Computed values

V₂SiO₅ (Fddd, no. 70), temperature: 600 / Boltzmann equation in the hybrid HSE06 (remark: without scattering by spins) / mean lattice thermal conductivity in HSE06 at 600 K 7.6 W/(m K) / lattice thermal conductivity in its worst direction at 600 K by the Boltzmann equation in HSE06 4.14 W/(m K) / ratio of the best direction's lattice thermal conductivity to the worst's at 600 K by the Boltzmann equation in HSE06 2.31
BeCrP₂O₇ (P2₁, no. 4), temperature: 600 / Boltzmann equation in the hybrid HSE06 (remark: without scattering by spins) / mean lattice thermal conductivity in HSE06 at 600 K 2.3 W/(m K) / lattice thermal conductivity in its worst direction at 600 K by the Boltzmann equation in HSE06 1.89 W/(m K) / ratio of the best direction's lattice thermal conductivity to the worst's at 600 K by the Boltzmann equation in HSE06 1.41